Calculated properties

r²SCAN ΔSCF on r²SCAN+rVV10 geometries predicts that a C atom (in C8H21N2Si; bonded to 3 H and C; one of 4 alike) of reacted SiH2(NEt2)2 (split into C8H21N2Si (on O) and H (on Mo)) on Mo(110)-(2×1) with 0.5 ML of O in threefold hollow sites (θ = 0.55 nm⁻²) (remark: not checked against measurements; other products may be lower) has an initial-state part of the C 1s shift (relative to C bonded to 3 H and C in gaseous SiH2(NEt2)2, after adding the adsorbate-free surface's work function) of 0.92 eV.